Computed values

Task: estimate the r2SCAN result for rhombohedral YKGe4 (space group R-3m).
Answer: energy above competing phases 12 meV/atom

Task: estimate the PBEsol result for YMgAl (space group P-62m).
Answer: volume 23.1 Å³ per atom